Computed values

NV⁻ in 3C-SiC with back C at (+0.5, +0.5, 0)% strain was studied in VASP (PBE), where its axial ZFS parameter equals 1975 MHz, its non-axial zero-field splitting parameter E equals 399 MHz and its isotropic hyperfine coupling of ¹³C at C1 equals 43.0 MHz.
Within VASP (HSE06), NV⁻ + 3 Si(cap) in a diamond host with lattice strain (+1.2%, +1.2%, 0%) is found to have an axial ZFS parameter of 2735 MHz, a non-axial zero-field splitting parameter E of 6.04 MHz, an isotropic hyperfine coupling of ¹³C at C1 of 97.0 MHz and a dipolar part b of the ¹³C hyperfine tensor at C1 of 28.2 MHz.